| compound | symmetry | theory | calculated minimum direct band gap [eV] |
|---|---|---|---|
| MgBeC | P6_3/mmc, no. 194 | r2SCAN | 1.95 |